Relaxed structures from a DFT study of these cases:
- C on O's site with added H near the interface of amorphous SiO2 on amorphous InGaZnO4
- C on O's site near the interface of amorphous SiO2 on amorphous InGaZnO4

They can include metastable forms and reference structures, such as a clean host or a free molecule. Learned potentials proposed many of the starting structures, and made any amorphous part.

A periodic cell (CGa20In20O149Si35Zn20, charge -2), relaxed in r2SCAN:
245
Lattice="11 0 0 0 11 0 0 0 26.3236" pbc="T T T"
O 6.865 4.557 0.019
O 4.739 10.318 0.023
O 7.589 9.964 0.139
Si 9.282 10.057 0.101
O 9.722 0.542 0.376
O 6.696 1.896 0.363
O 4.615 3.764 0.547
O 1.513 7.491 0.509
Zn 8.828 2.148 0.609
Zn 0.426 5.782 0.605
Ga 6.266 0.164 0.711
O 2.153 2.509 0.707
O 2.101 10.457 0.785
In 5.378 5.808 0.939
O 9.518 6.038 0.975
O 6.607 7.487 1.155
O 9.951 9.04 1.197
In 8.603 7.555 1.925
Ga 0.921 8.684 1.934
Zn 2.986 3.876 1.988
In 1.931 0.999 2.194
O 9.034 3.233 2.171
O 1.06 4.726 2.181
O 6.096 10.757 2.467
O 4.311 5.382 2.684
Zn 4.676 9.333 2.723
Ga 10.692 3.593 2.849
O 2.742 8.428 2.809
O 6.015 2.822 3.12
O 10.964 7.439 3.08
O 0.764 10.212 3.12
O 0.416 1.968 3.247
O 3.56 10.896 3.283
O 3.135 2.499 3.411
Zn 7.881 2.483 3.505
O 8.172 8.523 3.693
Ga 5.586 4.485 3.779
Zn 3.678 6.974 3.767
O 7.047 5.608 3.892
Zn 7.443 10.271 3.865
In 5.08 1.173 3.986
Zn 0.804 5.879 3.965
Ga 2.288 9.833 4.135
O 8.595 0.8 4.219
O 5.173 8.17 4.258
O 10.376 4.495 4.478
In 10.684 0.586 4.647
In 9.984 8.164 4.797
O 2.455 6.099 4.934
Zn 6.86 7.361 4.916
Ga 2.622 2.183 5.181
O 1.807 0.523 5.335
O 6.182 10.833 5.251
O 4.81 4.562 5.44
In 8.422 4.904 5.388
O 7.344 3.1 5.508
O 2.691 8.966 5.666
O 8.634 6.92 5.835
O 10.622 9.819 5.759
O 4.339 1.878 5.866
Zn 5.073 9.261 5.979
O 0.241 6.965 6.059
O 1.897 3.562 6.175
O 10.175 1.821 6.297
Zn 10.933 3.615 6.331
Ga 3.201 4.946 6.307
In 7.999 1.21 6.358
Ga 1.942 7.496 6.517
Ga 5.657 3.463 6.728
O 6.269 7.89 6.95
O 9.522 4.726 7.24
In 2.059 10.442 7.227
O 3.102 6.383 7.435
O 8.224 10.448 7.434
Ga 10.066 6.574 7.484
O 4.28 10.083 7.55
O 6.202 1.786 7.557
O 6.668 4.862 7.595
Ga 4.581 0.894 7.652
Zn 10.105 9.784 7.659
O 4.034 3.874 7.88
Ga 7.569 8.79 7.908
O 2.803 1.255 8.031
O 1.614 8.581 8.134
O 9.279 8.074 8.243
Zn 10.431 1.617 8.368
O 8.557 2.163 8.41
Zn 5.713 6.583 8.409
O 0.395 10.96 8.448
Ga 2.483 2.959 8.52
Ga 8.001 3.965 8.581
O 0.637 3.208 8.708
O 0.453 6.1 8.703
Ga 6.895 1.387 9.375
In 2.338 6.952 9.406
O 4.389 7.624 9.525
O 5.107 0.654 9.589
Ga 10.84 4.64 9.606
O 6.918 9.023 9.619
O 9.008 4.9 9.822
In 4.841 9.58 9.845
O 6.685 3.233 9.857
Zn 4.922 4.08 9.912
Zn 1.027 9.71 10.03
O 3.228 2.966 10.255
O 6.299 6.05 10.399
O 3.538 5.523 10.566
O 7.719 0.578 10.806
O 2.956 10.202 10.841
O 10.377 10.34 10.837
O 1.412 8.021 11.035
In 8.463 9.495 10.975
Ga 7.992 5.805 11.147
In 3.48 1.175 11.253
O 0.577 4.928 11.263
O 9.787 2.435 11.356
Ga 4.817 6.712 11.373
Zn 2.392 4.228 11.493
O 9.031 7.275 11.527
In 7.69 2.508 11.816
Ga 10.693 0.886 11.855
O 1.419 1.56 11.989
O 5.55 2.135 11.999
O 4.812 8.527 12.072
In 0.18 6.852 12.327
O 7.702 4.498 12.405
Zn 10.488 3.801 12.527
In 2.694 8.937 12.745
O 7.565 9.303 12.866
O 4.679 5.8 13.093
O 2.254 6.846 13.239
O 3.689 1.225 13.414
O 2.574 4.167 13.397
O 9.933 10.979 13.366
Si 5.268 1.67 13.543
O 10.391 5.371 13.629
Zn 8.469 7.707 13.601
O 10.407 8.33 13.597
Ga 5.711 9.29 13.625
Zn 7.966 0.064 13.713
O 6.022 0.206 13.737
Si 3.196 5.64 13.84
O 1.336 10.109 13.807
O 8.291 1.988 13.918
In 1.93 2.145 14.039
O 10.884 2.567 14.022
Si 10.799 9.797 14.124
In 6.542 4.73 14.252
O 5.636 2.871 14.521
O 3.935 9.374 14.502
Si 9.524 2.427 14.894
C 8.106 6.326 14.911
Si 9.61 5.408 15.091
O 6.321 8.408 15.067
O 3.121 5.708 15.444
O 9.185 3.869 15.512
O 10.198 9.875 15.663
O 5.59 5.828 15.762
Si 6.708 7.013 15.804
O 2.083 2.094 16.033
O 9.78 1.416 16.127
Si 3.994 9.769 16.086
O 10.797 5.801 16.153
O 5.238 10.786 16.299
O 2.673 10.565 16.597
O 7.819 10.806 16.569
Si 9.442 10.924 16.633
Si 3.556 5.231 16.935
O 4.338 3.814 17.015
O 4.219 8.551 17.12
Si 2.433 1.069 17.188
Si 6.414 0.259 17.267
O 6.263 1.871 17.418
O 6.655 7.421 17.407
O 2.018 4.987 17.557
Si 0.507 5.56 17.564
Si 4.907 2.631 17.925
Si 5.152 7.551 17.992
O 3.743 1.516 18.064
O 4.24 6.212 18.06
O 9.934 10.735 18.157
O 1.238 1.013 18.284
O 0.539 7.035 18.278
O 10.548 4.591 18.479
O 6.305 10.597 18.756
Si 10.862 0.735 19.032
O 9.999 2.092 19.266
O 5.33 3.221 19.388
O 5.484 8.162 19.483
O 2.537 8.203 19.646
Si 10.289 3.609 19.72
Si 1.116 7.418 19.712
Si 5.727 9.7 19.956
O 3.059 3.989 20.445
O 0.175 0.058 20.463
O 0.097 8.406 20.506
O 4.234 10.101 20.479
Si 4.648 3.919 20.648
O 1.337 6.072 20.577
O 0.587 3.551 20.677
O 9.064 4.138 20.681
O 5.139 5.451 20.857
Si 3.244 8.906 20.929
Si 1.721 4.598 21.077
Si 0.507 9.748 21.327
O 6.658 9.851 21.271
O 3.943 7.735 21.835
O 2.062 9.626 21.768
O 4.96 3.072 21.996
Si 4.92 6.473 22.084
Si 8.789 3.974 22.261
O 6.404 6.987 22.428
O 7.529 3.009 22.524
O 1.868 4.729 22.682
O 10.708 9.853 22.708
O 8.818 8.044 22.843
Si 6.659 10.391 22.811
O 5.994 0.866 22.915
Si 6.073 2.466 22.986
O 10.126 3.45 23.002
O 8.468 5.41 23.015
Si 7.778 6.882 23.222
O 8.232 10.606 23.186
O 4.319 5.591 23.338
Si 9.348 9.472 23.431
O 5.975 9.373 23.841
Si 2.869 5.072 23.886
O 5.755 2.959 24.5
Si 10.54 3.443 24.573
O 2.309 6.354 24.724
O 0.711 2.357 24.809
O 2.935 3.704 24.768
O 7.513 6.918 24.832
O 9.665 9.365 25.004
O 2.971 0.931 25.088
O 2.812 9.088 25.065
O 10.875 4.933 25.172
O 9.108 3.167 25.325
Si 2.224 2.373 25.416
In 8.675 5.269 25.624
In 6.132 8.462 25.642
Si 2.717 7.581 25.704
Si 3.139 10.488 25.872
Si 5.926 3.23 26.084
O 4.269 7.274 26.183

A periodic cell (CGa20In20O149Si35Zn20, charge +3, net moment 1 μB), relaxed in r2SCAN:
245
Lattice="11 0 0 0 11 0 0 0 26.3236" pbc="T T T"
Si 9.304 10.097 0.114
O 4.72 10.261 0.136
O 7.613 9.975 0.232
O 9.787 0.538 0.534
O 6.759 1.901 0.467
Zn 0.46 5.793 0.547
O 1.573 7.465 0.495
Zn 8.866 2.142 0.601
O 4.669 3.715 0.603
Ga 6.269 0.167 0.732
O 2.136 2.511 0.74
O 2.04 10.397 0.8
In 5.417 5.782 0.852
O 9.554 5.996 1.004
O 6.655 7.448 1.128
O 10.021 9.01 1.118
Ga 0.913 8.768 1.824
Zn 3.024 3.902 1.931
In 8.636 7.572 1.87
In 1.822 1.015 2.158
O 9.114 3.246 2.174
O 1.093 4.774 2.195
O 6.008 10.877 2.507
O 4.317 5.472 2.642
Zn 4.546 9.472 2.588
O 2.669 8.514 2.808
Ga 10.728 3.67 2.874
O 10.962 7.53 3.067
O 0.678 10.306 3.138
O 6.037 2.94 3.214
O 3.443 0.007 3.307
O 0.544 2.12 3.45
Zn 7.868 2.516 3.384
O 3.188 2.629 3.43
O 8.172 8.623 3.635
Zn 3.673 7.06 3.668
Ga 5.566 4.617 3.762
Zn 0.836 5.979 3.831
Zn 7.379 10.358 3.817
O 7.035 5.733 3.878
In 4.978 1.309 3.956
Ga 2.207 9.88 4.119
O 8.539 0.895 4.218
O 5.107 8.341 4.174
O 10.377 4.603 4.514
In 10.61 0.662 4.655
Zn 6.825 7.526 4.755
In 9.975 8.242 4.752
O 2.419 6.231 4.925
Ga 2.454 2.277 5.08
O 6.16 0.034 5.261
In 8.427 5.039 5.309
O 1.703 0.623 5.421
O 4.802 4.747 5.453
O 7.293 3.297 5.665
O 2.638 9.094 5.696
Zn 4.997 9.474 5.849
O 10.511 9.903 5.781
O 4.173 1.998 5.881
O 8.614 7.042 5.86
O 0.212 7.092 6.13
Ga 3.125 5.01 6.207
In 7.849 1.294 6.309
O 10.037 1.916 6.32
O 1.814 3.625 6.26
Zn 10.805 3.708 6.326
Ga 1.932 7.587 6.474
Ga 5.652 3.623 6.703
O 6.184 8.076 6.772
In 1.943 10.557 7.239
O 9.377 4.879 7.338
O 3.157 6.468 7.394
Ga 9.981 6.721 7.478
O 4.22 10.283 7.5
Ga 4.432 1.114 7.565
O 6.08 1.949 7.589
Zn 9.95 9.901 7.622
O 8.078 10.594 7.554
O 3.943 3.978 7.846
O 6.435 5.004 7.822
Zn 5.236 6.685 7.769
Ga 7.452 8.857 7.85
O 1.627 8.668 8.192
O 2.695 1.338 8.284
Zn 10.296 1.704 8.309
O 9.153 8.179 8.322
Ga 2.335 3.139 8.39
O 0.262 0.027 8.47
O 8.438 2.342 8.493
Ga 7.961 4.164 8.587
O 0.498 3.291 8.722
O 0.38 6.224 8.775
Ga 6.778 1.599 9.343
O 4.419 7.763 9.282
In 2.298 7.027 9.394
O 6.771 9.112 9.578
In 4.707 9.785 9.595
O 4.998 0.852 9.668
Zn 4.844 4.255 9.711
Ga 10.843 4.737 9.673
O 6.577 3.387 10.036
O 8.988 4.849 10.045
Zn 0.894 9.681 9.957
O 3.09 3.227 10.205
O 3.669 5.761 10.624
O 6.457 6.09 10.746
In 8.3 9.859 10.719
O 2.8 10.205 10.689
O 7.585 0.832 10.825
In 3.022 1.251 10.752
Ga 4.984 7.058 10.932
O 10.28 10.373 10.871
O 1.433 8.04 11.122
Ga 8.158 6.053 11.158
O 0.697 4.961 11.301
Zn 2.626 4.441 11.633
O 9.646 2.532 11.687
In 7.633 2.743 11.796
O 9.256 7.261 11.816
Ga 10.508 0.893 11.881
O 1.201 1.626 11.943
O 4.776 8.624 11.901
In 0.327 6.844 12.451
Zn 10.986 3.643 12.592
In 2.721 9.005 12.651
O 7.639 9.523 12.668
O 3.66 1.264 12.809
O 5.954 2.811 12.923
O 7.796 5.026 13.116
Ga 5.778 9.349 13.324
O 5.997 0.216 13.435
O 9.91 0.01 13.49
Si 5.079 1.566 13.527
O 2.761 4.357 13.493
O 2.309 6.999 13.494
Zn 8.611 8.089 13.52
Zn 7.943 0.208 13.724
O 10.728 5.266 13.727
O 10.529 8.362 13.808
O 1.382 10.295 13.805
In 1.909 1.52 14.016
O 4.766 6.135 14.003
O 10.961 2.455 14.161
C 7.561 5.616 14.209
Si 3.145 5.762 14.186
Si 10.862 9.881 14.241
O 4.099 9.431 14.343
O 8.221 2.028 14.421
O 6.631 8.021 14.353
O 8.595 6.176 14.898
Si 6.047 6.599 14.868
O 4.843 2.021 15.042
Si 9.682 2.389 15.129
Si 10.018 5.28 15.148
In 6.506 3.202 15.286
O 9.364 3.896 15.644
O 3.016 5.665 15.789
O 10.401 9.966 15.798
O 2.06 1.949 15.964
Si 4.085 9.706 15.966
O 10.929 5.857 16.298
O 5.462 10.502 16.281
O 9.944 1.457 16.4
O 6.023 6.567 16.483
O 2.788 10.502 16.466
O 7.955 10.836 16.518
O 4.164 8.322 16.776
Si 9.57 10.932 16.795
O 4.358 3.793 17.149
Si 6.534 0.195 17.244
Si 2.44 0.951 17.151
Si 3.322 5.062 17.25
O 6.268 1.851 17.304
Si 5.083 7.317 17.641
Si 0.392 5.474 17.806
O 1.855 4.755 17.864
O 3.758 1.384 18.019
Si 4.883 2.515 18.014
O 1.255 0.83 18.231
O 4.115 6.14 18.175
O 9.945 10.629 18.318
O 10.339 4.488 18.525
O 0.413 6.936 18.471
O 5.907 8.084 18.823
O 6.486 10.656 18.75
Si 10.945 0.633 19.143
O 10.065 1.977 19.333
O 5.345 3.006 19.468
O 2.524 8.054 19.6
Si 5.904 9.49 19.723
Si 10.256 3.5 19.812
Si 1.093 7.346 19.859
O 4.359 9.786 20.093
O 3.126 3.988 20.444
O 0.371 0.025 20.558
O 0.632 3.508 20.643
O 0.165 8.397 20.647
Si 4.697 3.788 20.73
O 1.344 6.012 20.715
O 9.032 3.999 20.757
Si 3.355 8.747 20.807
O 5.333 5.269 20.883
Si 1.765 4.519 21.128
O 6.679 9.556 21.136
Si 0.696 9.716 21.438
O 4.142 7.594 21.64
O 2.29 9.548 21.725
O 4.922 2.933 22.072
Si 5.069 6.341 22.071
Si 8.79 3.887 22.352
O 6.528 6.894 22.441
O 7.501 2.976 22.643
Si 6.774 10.251 22.637
O 6.083 0.719 22.699
O 1.931 4.565 22.727
O 10.925 9.809 22.833
O 8.98 7.975 22.855
O 8.367 10.52 22.864
Si 6.077 2.297 23.007
O 10.159 3.349 23.018
O 8.558 5.346 23.088
Si 7.905 6.845 23.244
O 4.374 5.524 23.313
Si 9.46 9.453 23.373
O 6.16 9.324 23.795
Si 2.93 5.016 23.899
O 5.707 2.642 24.556
Si 10.593 3.399 24.582
O 2.362 6.329 24.68
O 0.766 2.315 24.818
O 3.002 3.689 24.846
O 7.628 6.927 24.851
O 9.594 9.5 24.971
O 2.837 9.072 25.062
O 3.009 0.904 25.169
O 10.926 4.894 25.168
O 9.16 3.135 25.34
Si 2.262 2.354 25.442
In 8.724 5.234 25.627
In 6.225 8.441 25.612
Si 2.762 7.55 25.671
Si 3.131 10.444 25.908
Si 5.939 3.154 26.074
O 4.323 7.261 26.135
O 6.842 4.525 26.169

A periodic cell (CGa20In20O149Si35Zn20, charge +6), relaxed in r2SCAN:
245
Lattice="11 0 0 0 11 0 0 0 26.3236" pbc="T T T"
Si 9.24 10.154 0.105
O 7.568 10.095 0.204
O 6.567 1.927 0.348
O 4.456 10.337 0.389
Zn 0.371 5.729 0.535
O 4.459 3.744 0.617
O 1.468 7.41 0.564
Ga 6.144 0.206 0.736
O 9.765 0.605 0.657
Zn 8.579 2.195 0.675
O 1.785 2.468 0.711
O 1.675 10.353 0.721
In 5.341 5.816 0.936
O 9.475 5.913 1.117
O 9.916 9.034 1.093
O 6.676 7.455 1.205
In 0.677 0.949 1.64
Ga 0.765 8.754 1.795
Zn 2.853 3.728 1.863
In 8.661 7.56 1.994
O 0.967 4.784 2.242
O 9.08 2.981 2.35
Zn 4.352 9.717 2.387
O 6.042 0.025 2.539
O 4.331 5.567 2.709
O 2.39 8.672 2.777
Ga 10.566 3.776 2.978
O 10.714 7.595 3.122
O 0.423 10.424 3.136
O 3.319 0.22 3.152
O 6.072 3.016 3.233
Zn 3.435 7.161 3.357
O 0.547 2.211 3.507
O 3.352 3.076 3.607
O 4.908 8.41 3.747
In 4.856 1.439 3.826
Zn 7.841 2.572 3.756
Ga 5.45 4.612 3.839
Zn 0.652 6.048 3.825
O 8.074 8.61 3.809
O 7.02 5.693 4.04
Ga 2.113 10.139 4.007
Zn 7.233 10.393 3.96
Zn 6.47 7.497 4.304
O 8.473 0.824 4.495
O 10.178 4.718 4.589
In 10.582 0.636 4.73
Ga 2.119 2.358 4.705
O 2.333 6.34 4.764
In 9.897 8.305 4.922
O 5.729 10.885 5.237
O 1.785 0.665 5.378
O 2.604 9.141 5.543
O 4.837 4.844 5.601
Zn 4.672 9.157 5.577
O 7.381 3.202 5.75
In 8.194 5.213 5.688
O 4.482 2.15 5.914
Ga 3.026 5.031 5.881
O 10.709 9.893 5.899
O 1.843 3.635 6.074
O 0.199 7.043 6.151
Zn 10.867 3.864 6.317
O 10.266 1.969 6.352
O 8.621 7.301 6.411
Ga 1.947 7.592 6.371
O 5.901 7.771 6.392
In 8.189 1.366 6.588
Ga 5.633 3.467 6.733
Ga 4.997 0.644 6.835
Ga 7.407 8.536 7.187
O 8.099 10.265 7.162
In 2.074 10.529 7.191
O 3.084 6.316 7.278
O 9.476 4.924 7.409
O 4.355 10.023 7.421
O 6.732 4.935 7.641
Zn 5.157 6.29 7.588
O 6.354 1.582 7.728
Ga 10.199 6.72 7.693
Zn 9.943 9.886 7.706
O 1.768 8.558 8.066
O 3.066 1.144 8.223
O 4.324 3.897 8.157
Zn 10.792 1.751 8.276
Ga 2.757 2.944 8.431
O 0.364 10.931 8.52
O 8.932 2.404 8.592
Ga 8.136 4.122 8.593
O 0.957 3.278 8.665
O 9.744 8.224 8.752
O 0.437 5.997 8.887
O 6.89 8.389 8.989
In 2.272 6.907 9.345
In 5.014 9.2 9.252
Ga 6.784 1.263 9.511
O 4.466 6.951 9.543
Zn 1.126 9.68 9.839
Ga 0.273 4.467 9.949
O 6.926 3.164 9.952
Zn 5.083 3.736 10.01
O 5.481 0.151 10.094
O 3.264 9.653 10.189
O 9.212 4.629 10.321
In 8.462 8.146 10.335
In 3.455 0.729 10.353
O 3.318 2.817 10.38
O 8.246 0.605 10.46
In 8.866 2.534 10.87
O 1.486 8.136 11.018
O 1.564 5.29 11.073
O 1.506 0.153 11.212
O 10.868 2.868 11.18
Ga 5.348 6.588 11.152
O 7.187 6.513 11.263
O 4.835 4.883 11.66
O 9.737 7.036 11.729
Zn 2.732 4.003 11.827
Ga 8.658 5.581 11.846
Ga 0.786 1.561 11.989
O 5.028 8.283 11.96
O 8.052 9.195 12.119
O 5.799 2.155 12.189
Zn 8.024 0.164 12.284
In 2.969 9.124 12.251
In 0.738 6.834 12.417
O 3.95 0.098 12.631
Ga 6.364 9.054 12.89
O 8.604 1.914 13.04
O 2.009 2.454 13.03
Si 5.283 0.946 13.129
O 2.693 7.223 13.348
In 5.192 3.722 13.438
O 6.423 10.829 13.407
Zn 8.91 7.938 13.5
O 10.684 8.652 13.47
O 10.751 0.653 13.588
O 8.953 5.447 13.738
O 3.325 4.614 13.858
O 0.65 5.342 13.908
O 1.722 10.075 13.979
Si 9.685 1.83 14.237
Si 0.107 10.023 14.187
In 2.734 0.89 14.295
Si 3.455 6.201 14.329
O 5.094 6.432 14.332
O 4.686 1.796 14.408
O 10.405 3.27 14.431
O 7.019 8.136 14.394
Zn 1.674 3.681 14.605
Si 10.249 4.914 14.594
O 6.81 3.878 14.964
O 4.487 8.877 15.07
Si 5.675 7.701 15.223
O 10.162 10.022 15.51
O 9.295 1.392 15.72
O 2 2.171 15.803
O 3.049 6.207 15.88
C 7.074 4.3 16.035
O 10.37 5.34 16.146
O 2.769 10.832 16.344
Si 4.055 9.786 16.419
O 5.307 10.744 16.533
Si 9.318 10.977 16.558
O 5.887 7.352 16.77
O 4.302 4.011 16.949
O 7.764 10.756 16.875
Si 2.366 1.303 17.144
O 7.388 4.715 17.051
Si 3.27 5.276 17.215
O 6.202 1.982 17.439
Si 6.408 0.35 17.537
O 1.735 4.764 17.46
Si 0.182 5.351 17.597
O 3.837 8.741 17.593
Si 4.868 2.798 17.943
O 10.082 10.813 17.937
O 3.666 1.72 17.964
O 1.138 1.28 18.124
Si 4.884 7.58 18.081
O 0.313 6.85 18.199
O 4.04 6.212 18.291
O 10.319 4.381 18.525
Si 10.869 0.754 18.985
O 6.161 10.789 19.027
O 5.727 8.161 19.32
O 9.865 1.955 19.355
O 5.196 3.389 19.382
Si 0.807 7.286 19.703
O 2.304 7.92 19.699
Si 10.14 3.469 19.855
Si 5.606 9.649 20.056
O 0.404 10.955 20.243
O 4.021 9.82 20.348
O 2.94 4.251 20.382
O 10.839 8.392 20.379
O 0.854 5.941 20.586
O 0.513 3.405 20.706
Si 4.508 4.015 20.703
O 8.905 4.035 20.731
Si 3.032 8.686 20.949
O 5.195 5.449 20.989
Si 1.535 4.579 21.113
Si 0.367 9.685 21.234
O 6.375 9.726 21.455
O 3.838 7.606 21.847
O 1.857 9.386 21.798
O 4.687 3.042 21.972
Si 4.868 6.428 22.232
Si 8.579 3.973 22.313
O 10.449 10.04 22.482
O 7.254 3.106 22.584
O 1.761 4.721 22.698
O 6.271 7.066 22.682
O 5.751 0.884 22.878
O 8.722 8.144 22.926
Si 6.435 10.426 22.935
Si 5.815 2.48 22.99
O 9.899 3.387 23.038
O 8.381 5.461 22.985
O 8.011 10.686 23.222
Si 7.745 6.924 23.29
O 4.229 5.499 23.421
Si 9.209 9.632 23.388
Si 2.752 5.021 23.926
O 5.777 9.544 24.112
O 5.462 2.917 24.516
Si 10.371 3.379 24.583
O 0.523 2.255 24.773
O 2.747 3.654 24.821
O 2.236 6.304 24.783
O 7.584 6.947 24.924
O 9.67 9.711 24.945
O 2.743 9.049 25.139
O 2.809 0.887 25.204
O 10.751 4.865 25.178
Si 2.019 2.323 25.404
O 8.972 3.128 25.408
In 8.594 5.249 25.717
Si 2.669 7.53 25.746
In 6.176 8.402 25.707
Si 2.919 10.444 25.97
Si 5.731 3.228 26.065
O 4.234 7.281 26.239
O 6.7 4.547 26.276

A periodic cell (CGa20In20O149Si35Zn20, charge +6), relaxed in r2SCAN:
245
Lattice="11 0 0 0 11 0 0 0 26.3236" pbc="T T T"
O 7.597 10.106 0.243
Si 9.27 10.158 0.16
O 6.623 1.933 0.391
O 4.49 10.328 0.367
Zn 0.418 5.743 0.496
O 1.512 7.42 0.532
Ga 6.165 0.214 0.731
O 9.812 0.608 0.682
Zn 8.622 2.173 0.694
O 1.873 2.441 0.749
O 4.522 3.754 0.656
O 1.697 10.353 0.689
In 5.393 5.813 0.907
O 9.525 5.941 1.074
O 6.711 7.455 1.247
O 9.938 9.049 1.154
In 0.743 0.964 1.663
Ga 0.787 8.768 1.759
Zn 2.859 3.793 1.852
In 8.695 7.543 2.008
O 1.003 4.813 2.195
O 9.121 3.056 2.311
Zn 4.305 9.78 2.353
O 6.012 0.061 2.528
O 4.369 5.655 2.678
O 2.393 8.727 2.751
Ga 10.623 3.795 2.956
O 3.279 0.312 3.106
O 6.061 3.104 3.143
O 10.727 7.62 3.118
O 0.417 10.472 3.135
Zn 3.436 7.213 3.32
O 0.602 2.268 3.528
O 3.335 3.214 3.61
In 4.854 1.524 3.738
Zn 7.841 2.691 3.665
O 4.889 8.498 3.714
Ga 5.48 4.695 3.801
Zn 0.651 6.067 3.772
O 8.083 8.669 3.802
Zn 7.231 10.46 3.928
O 7.064 5.78 4.018
Ga 2.096 10.211 3.984
Zn 6.453 7.571 4.198
O 8.477 0.909 4.372
O 10.201 4.771 4.544
In 10.583 0.732 4.713
O 2.319 6.355 4.708
Ga 2.231 2.408 4.784
In 9.895 8.362 4.897
O 5.735 0.045 5.219
O 1.778 0.727 5.379
O 4.856 4.967 5.547
O 2.592 9.212 5.483
Zn 4.67 9.295 5.507
O 7.334 3.314 5.605
In 8.182 5.298 5.709
O 4.335 2.258 5.773
O 10.714 9.957 5.843
Ga 3.044 5.097 5.877
O 0.171 7.084 6.12
O 1.865 3.681 6.223
Zn 10.826 3.907 6.239
Ga 1.907 7.676 6.234
O 10.204 2.054 6.322
O 5.918 7.889 6.291
In 8.055 1.451 6.413
O 8.642 7.405 6.507
Ga 5.595 3.531 6.653
Ga 4.846 0.808 6.795
O 8.094 10.391 7.026
Ga 7.375 8.686 7.102
O 3.082 6.481 7.163
In 2.016 10.625 7.196
O 4.27 10.138 7.309
O 9.493 4.968 7.395
Zn 5.186 6.408 7.418
O 6.198 1.81 7.593
O 6.712 4.958 7.599
Zn 9.902 10.008 7.612
Ga 10.21 6.828 7.702
O 4.153 4.069 7.939
O 1.641 8.672 7.955
O 3.049 1.301 8.088
Ga 2.569 3.078 8.224
Zn 10.539 1.807 8.302
O 8.607 2.246 8.416
O 0.296 0.055 8.469
Ga 8.107 4.091 8.589
O 0.781 3.243 8.818
O 9.896 8.404 8.844
O 0.543 6.093 8.854
O 6.912 8.736 8.897
In 2.349 7.119 9.144
In 4.978 9.441 9.149
O 4.472 7.272 9.265
Ga 7.011 1.423 9.354
Zn 5.025 3.928 9.686
Zn 0.767 9.541 9.71
O 5.574 0.36 9.827
Ga 0.064 4.609 9.832
O 6.829 3.287 9.934
O 3.16 9.946 10.039
O 9.178 4.67 10.083
In 3.607 0.966 10.216
O 3.286 2.999 10.181
In 8.4 8.393 10.294
O 8.156 0.829 10.751
O 7.031 6.787 10.835
Ga 5.21 6.843 10.9
O 1.593 8.013 10.94
O 4.704 5.131 11.249
O 0.913 10.648 11.32
O 0.989 5.002 11.435
Ga 8.341 5.668 11.434
O 10.272 2.629 11.511
O 9.545 7.046 11.597
In 8.15 2.718 11.658
Zn 2.771 4.028 11.706
Ga 0.354 1.215 11.854
O 4.772 8.335 11.959
In 2.693 9.478 12.089
O 7.928 9.116 12.241
O 3.787 0.397 12.338
O 5.772 2.264 12.371
In 0.519 6.965 12.396
Zn 7.964 0.061 12.489
O 1.713 2.306 12.601
O 7.602 4.503 12.618
Zn 0.341 3.712 12.769
Ga 6.167 9.008 12.882
In 5.544 4.215 12.996
Si 5.092 1.011 13.173
O 6.158 10.79 13.291
O 10.641 8.877 13.361
O 3.532 4.478 13.504
O 2.284 6.925 13.5
Zn 8.994 7.855 13.489
O 8.324 1.669 13.601
O 10.68 0.742 13.776
O 9.995 6.108 13.978
O 1.753 10.258 14.019
Si 0.138 10.125 14.243
In 2.494 1.317 14.267
Si 2.629 5.588 14.317
O 1.18 4.762 14.431
Si 9.611 1.856 14.541
O 10.092 3.441 14.456
O 6.753 8.287 14.5
O 4.507 1.489 14.58
Si 10.626 4.979 14.942
O 6.161 5.084 15.026
O 4.16 8.742 15.212
Si 5.736 8.538 15.702
O 10.32 10.006 15.651
O 3.299 5.819 15.759
O 1.806 2.073 15.992
C 6.799 4.792 15.972
O 9.523 1.424 16.077
O 10.562 5.31 16.471
O 5.452 10.115 16.52
Si 3.747 9.611 16.567
O 2.628 10.712 16.617
Si 9.447 10.91 16.709
O 7.849 10.595 16.787
O 7.444 4.53 16.881
O 5.934 7.503 16.904
O 4.422 3.77 17.012
Si 3.422 5.047 17.194
Si 2.252 1.226 17.275
O 6.106 1.621 17.397
Si 6.481 0.058 17.518
O 1.916 4.682 17.652
O 3.744 8.605 17.798
Si 0.391 5.231 17.874
Si 4.876 2.543 17.998
O 3.606 1.562 18.079
O 4.189 6.034 18.232
Si 4.876 7.478 18.198
O 10.018 10.688 18.17
O 1.072 1.234 18.327
O 0.467 6.749 18.433
O 10.512 4.219 18.732
O 6.234 10.515 18.998
Si 10.853 0.644 19.186
O 5.283 3.151 19.428
O 5.694 7.975 19.49
O 9.843 1.822 19.625
Si 0.947 7.154 19.932
O 2.451 7.768 19.932
Si 10.214 3.338 20.049
Si 5.682 9.492 20.149
O 2.988 4.026 20.38
O 0.474 10.818 20.385
O 4.128 9.744 20.515
O 10.985 8.249 20.626
Si 4.561 3.847 20.706
O 8.976 4.019 20.846
O 0.96 5.774 20.754
O 0.575 3.231 20.917
O 5.168 5.322 20.997
Si 3.159 8.602 21.141
Si 1.646 4.39 21.206
Si 0.497 9.586 21.41
O 6.541 9.659 21.48
O 4.74 2.941 22.024
O 3.969 7.531 22.04
O 1.994 9.33 21.974
Si 4.982 6.299 22.272
Si 8.643 3.927 22.42
O 6.43 6.921 22.579
O 7.291 3.103 22.683
O 10.592 9.977 22.654
O 1.971 4.572 22.763
O 5.862 0.819 22.901
Si 5.871 2.413 23.046
O 8.819 8.092 22.976
Si 6.55 10.368 22.956
O 9.957 3.289 23.1
O 8.507 5.4 23.163
Si 7.83 6.882 23.334
O 8.117 10.641 23.269
O 4.412 5.407 23.528
Si 9.296 9.573 23.469
Si 2.907 4.968 23.992
O 5.866 9.462 24.094
O 5.476 2.813 24.57
Si 10.452 3.346 24.632
O 0.607 2.229 24.822
O 2.344 6.287 24.765
O 2.846 3.645 24.937
O 7.589 6.947 24.953
O 9.703 9.641 25.033
O 2.789 9.043 25.112
O 2.879 0.878 25.197
O 10.834 4.845 25.173
Si 2.1 2.304 25.445
O 9.052 3.118 25.456
In 8.648 5.231 25.693
Si 2.728 7.529 25.727
In 6.22 8.406 25.75
Si 2.95 10.432 25.948
Si 5.776 3.217 26.091
O 6.743 4.541 26.235
O 4.285 7.301 26.25
